{"compound": "Σ67 (337)[1-10] symmetric tilt grain boundary in fcc Au", "method": "DFT (r2SCAN)", "remark": "a lower structure may exist; may depend on the cell's size", "minimum Au-Au distance [Å]": 2.73}